H/Ge(111) at a coverage of one H on every top-layer Ge atom, etch step (*Ge)GeH3 + HF(g) → *GeH + GeH3F(g) (HF breaking the last Ge-Ge back bond), periodic slab with a lateral area of 1.25 nm² by transition-state theory on RPBE//r²SCAN+rVV10 (remark: r2SCAN+rVV10 missed its lab check on barriers) -> log base 10 of the number of barrier crossings per second per open site from the gas at 25 °C and 1 Torr -26.2, log base 10 of the number of barrier crossings per second per open site from the gas at 250 °C and 1 Torr -13.8, log base 10 of the number of barrier crossings per second per open site from the gas at 600 °C and 1 Torr -7.2
α-cristobalite SiO2(101) with 4.9 single silanols per nm², etch step (*CH2)Si(CH3)3 + HF(g) → *CH3 + SiF(CH3)3(g) (HF breaking the last Si-C back bond), 1.63 nm² cell by transition-state theory on RPBE//r²SCAN+rVV10 (remark: r2SCAN+rVV10 missed its lab check on barriers) -> log base 10 of the number of barrier crossings per second per open site from the gas at 25 °C and 1 Torr -18.6, log base 10 of the number of barrier crossings per second per open site from the gas at 250 °C and 1 Torr -9.8, log base 10 of the number of barrier crossings per second per open site from the gas at 600 °C and 1 Torr -5.0, log base 10 of the per-second reaction rate constant of the adsorbed species at 25 °C -14.6, log base 10 of the per-second reaction rate constant of the adsorbed species at 250 °C -2.9, log base 10 of the per-second reaction rate constant of the adsorbed species at 600 °C 3.2